With GGA-PBEsol, we obtain for SrWO₄ (#13) (uniaxially strained by -1.5% along [001]) a maximum first-shell bond length around oxygen of 1.930 Å and a mean ε_trans of 0.743 %.
With r²SCAN, we obtain for MnSeO₄ (#63) (-1.5% biaxial strain parallel to (001)) a maximum first-shell bond length around oxygen of 1.676 Å and an ε⊥ (normal to the (001) plane) of 1.726 %.
Calculations on C₂H₈ClN₅O (#2) (2 GPa) with HSE06+D3 yield a maximum first-shell bond length around oxygen of 0.982 Å and a volumetric strain of -9.588 %.
Calculations on Co₂PdSiO₄ (#42) (-3% biaxial strain parallel to (001)) with r²SCAN yield a maximum first-shell bond length around oxygen of 1.634 Å and an ε⊥ (normal to the (001) plane) of 4.441 %.
With r²SCAN, we obtain for beta-BiNbO₄ (-0.5% biaxial strain parallel to (010)) a maximum first-shell bond length around oxygen of 2.362 Å and an ε⊥ (normal to the (010) plane) of 0.365 %.
With r²SCAN, we obtain for BaTi2O5 (Pnma) (+1.5% biaxial strain in the (100) plane) a maximum first-shell bond length around oxygen of 2.028 Å and an ε⊥ (normal to the (100) plane) of -1.836 %.
Calculations on Ti₃VO₈ (#71) (+0.75% biaxial strain parallel to (100)) with r²SCAN yield a maximum first-shell bond length around oxygen of 1.982 Å and an ε⊥ (normal to the (100) plane) of -0.547 %.
Calculations on C₄H₆O₂S₂ (#2) with HSE06+D3 yield a maximum first-shell bond length around oxygen of 1.230 Å.
With r²SCAN, we obtain for CuO (Cmce) (-0.5% uniaxial strain along [100]) a maximum first-shell bond length around oxygen of 1.966 Å and a mean ε_trans of 0.264 %.
With GGA-PBEsol, we obtain for CdSiO₃ (#14) (uniaxially strained by -1% along [010]) a maximum first-shell bond length around oxygen of 1.667 Å and a mean ε_trans of 0.361 %.
With HSE06+D3, we obtain for C₆H₁₆CoN₁₀O₈ (#2) (+2.4% biaxial strain parallel to (001)) a maximum first-shell bond length around oxygen of 1.264 Å.
Calculations on SiO2 (Cc) (+1.5% biaxial strain in the (001) plane) with HSE yield a maximum first-shell bond length around oxygen of 1.610 Å.